DFT results

In2P2S6 (Pc, #7) | r2SCAN+rVV10 | avg. Bader charge (In) 1.07 e | avg. Bader charge (P) 1.30 e | avg. Bader charge (S) -0.79 e
Cs3KNp2Se6 (C2/m) | r2SCAN+rVV10 | avg. Bader charge (Cs) 0.78 e | avg. Bader charge (K) 0.79 e | avg. Bader charge (Np) 1.92 e | avg. Bader charge (Se) -1.16 e
TiTaMo6 (P4/mmm) | r2SCAN | avg. Bader charge (Ti) 1.17 e | avg. Bader charge (Ta) 0.57 e | avg. Bader charge (Mo) -0.29 e
LaNiPtSn2 (P4/nmm, #129) | r2SCAN | avg. Bader charge (La) 1.58 e | avg. Bader charge (Ni) -0.67 e | avg. Bader charge (Pt) -1.10 e | avg. Bader charge (Sn) 0.10 e